First-principles data

pseudomorphic Si0.5Ge0.5 layer on the Si(001) substrate, Ge atom (bonded to 2 Si at 2.40 to 2.41 Å and 2 Ge at 2.43 to 2.44 Å; 3.9 Å from the defect's centre; 4.9 Å into the Si0.5Ge0.5 from the interface) at a Si vacancy (charge -1; spin moment 1 μB; 2.1 Å into the Si0.5Ge0.5 from the interface) in a stack
functional: HSE06 ΔSCF
remark: atoms' shifts narrowly missed their lab check; one small model of the interface; the mean of any spin-split line
core-level Ge 2p binding-energy shift (relative to the mean line inside the Si0.5Ge0.5 without the defect): -0.28 eV

α-Al2O3 (space group R-3c), C on Al's site next to Ge on Al's site, charge 0, atom: Ge with 6 O at 1.86 to 1.94 Å, part of the defect
functional: HSE06 ΔSCF on r2SCAN geometries
remark: such values missed their lab check
core-level Ge 2p binding-energy shift (relative to Ge on Al's site at charge +1): -1.05 eV

Al2O3/Ge(001) interface, Ge atom (bonded to 1 N at 1.92 Å and 3 Ge at 2.49 to 2.57 Å; bonded to the added N; 1.8 Å into the Ge from the interface) at a Ge dangling bond (backed by three Ge) with N in place of the Ge (charge -2; 1.2 Å into the Ge from the interface) in a stack
functional: r2SCAN ΔSCF on HSE06 geometries
remark: atoms' shifts narrowly missed their lab check; one small model of the interface
core-level Ge 2p binding-energy shift (relative to the mean line inside the Ge without the defect): -0.43 eV

GeO2 on Ge(001), Ge atom (bonded to 2 O at 1.76 to 1.98 Å and 2 Ge at 2.42 to 2.45 Å; 2.4 Å from the defect's centre; 1.0 Å into the Ge from the interface) at interstitial H (charge +1; 1.0 Å into the amorphous GeO2 from the interface) in a stack
functional: r2SCAN ΔSCF on HSE06 geometries
remark: atoms' shifts narrowly missed their lab check; one small model of the interface
core-level Ge 2p binding-energy shift (relative to the same atom without the defect): 0.65 eV

α-Ge, monovacancy paired with Ga at a substitutional site (Vac_Ge–Ga_Ge), at the measured lattice, charge -3, atom: Ge with 4 Ge at 2.49 to 3.20 Å, 2.0 Å from the defect
functional: PBEsol ΔSCF on r2SCAN geometries
remark: such values missed their lab check; one k-point can split like atoms by about 0.3 eV
core-level Ge 2p binding-energy shift (relative to the perfect crystal): -1.08 eV

SiO2 on unstrained Si0.5Ge0.5(001), Ge atom (bonded to 2 Si at 2.45 to 2.46 Å and 1 Ge at 2.53 Å; 0.0 Å from the defect's centre; 0.7 Å into the Si0.5Ge0.5 from the interface) at a Ge dangling bond (backed by two Si and one Ge) (charge -1; 0.7 Å into the Si0.5Ge0.5 from the interface) in a stack
functional: HSE06 ΔSCF
remark: atoms' shifts narrowly missed their lab check; one small model of the interface; the alloy is an ordered stand-in
core-level Ge 2p binding-energy shift (relative to the mean line inside the Si0.5Ge0.5 without the defect): -1.19 eV

wurtzite GaN (space group P63mc), Ca on Ga's site next to Ge on Ga's site, charge 0, atom: Ge with 4 N at 1.83 to 1.91 Å, part of the defect
functional: HSE06 ΔSCF on r2SCAN geometries
remark: such values missed their lab check
core-level Ge 2p binding-energy shift (relative to Ge on Ga's site at charge +1): -0.54 eV

C-type Y2O3, O vacancy defect paired with Ge incorporated on the Y sublattice (Vac_O–Ge_Y), charge -3, on the Y site with 6 O at 2.25 to 2.33 Å, atom: Ge with 1 O at 1.94 Å and 2 Y at 2.81 to 2.88 Å, part of the defect
functional: r2SCAN ΔSCF
remark: such values missed their lab check
core-level Ge 2p binding-energy shift (relative to Ge on Y's site at charge +1): -4.91 eV
initial-state part of the Ge 2p shift (relative to Ge on Y's site at charge +1): -3.65 eV
final-state (screening) part of the Ge 2p shift (relative to Ge on Y's site at charge +1): -1.26 eV

hexagonal GeO2, H interstitial paired with Hf incorporated on the Ge sublattice (H_i–Hf_Ge), charge +1, atom: Ge with 4 O at 1.72 to 1.83 Å, 2.3 Å from the defect
functional: r2SCAN ΔSCF
remark: such values missed their lab check
core-level Ge 2p binding-energy shift (relative to the perfect crystal): 1.13 eV
initial-state part of the Ge 2p shift (relative to the perfect crystal): 1.13 eV
final-state (screening) part of the Ge 2p shift (relative to the perfect crystal): 0.00 eV

pseudomorphic Si0.75Ge0.25 on Si(001), Ge atom (bonded to 4 Si at 2.41 to 2.62 Å; 3.5 Å from the defect's centre; 6.4 Å into the Si0.75Ge0.25 from the other interface) at a Ge vacancy (charge -2; 7.6 Å into the Si0.75Ge0.25 from the interface) in a stack
functional: r2SCAN ΔSCF on HSE06 geometries
remark: atoms' shifts narrowly missed their lab check; one small model of the interface
core-level Ge 2p binding-energy shift (relative to the mean line inside the Si0.75Ge0.25 without the defect): -0.84 eV

SiO2 on strained Si0.75Ge0.25(001) lattice-matched in plane to Si, Ge atom (bonded to 2 Si at 2.40 to 2.41 Å and 1 Ge at 2.58 Å; 2.0 Å from the defect's centre; 8.1 Å into the Si0.75Ge0.25 from the other interface) at a Si vacancy (charge 0; 8.9 Å into the Si0.75Ge0.25 from the interface) in a stack
functional: r2SCAN ΔSCF on HSE06 geometries
remark: atoms' shifts narrowly missed their lab check; one small model of the interface; the alloy is an ordered stand-in
core-level Ge 2p binding-energy shift (relative to the mean line inside the Si0.75Ge0.25 without the defect): -0.05 eV